{"compound": "W2Se3Te", "space_group": "P3m1", "system": "-2% uniaxial strain along [11-20]", "method": "rev-vdW-DF2", "reciprocal of the direction-averaged inverse hole effective mass [m_0]": 1.137, "energy difference ΔE with respect to the unstrained lattice [meV per atom]": 4.941, "σ (uniaxial, tension positive) [GPa]": -3.675}
{"compound": "β-quartz silica", "experiment": "SiO2 (cristobalite): formation enthalpy = -909.5 kJ/mol (298 K, marked uncertain)", "method": "PBEsol+D3(BJ)", "E_f [eV atom⁻¹]": -2.72}
{"compound": "Al2NP", "space_group": "R3m", "system": "+2% biaxial strain in the (11-20) plane", "method": "DFT-PBEsol", "atomic volume [Å^3/atom]": 15.3}
{"compound": "Cd5HgTe6", "space_group": "P3m1", "method": "DFT-PBE", "calculated bandgap [eV]": 0.21}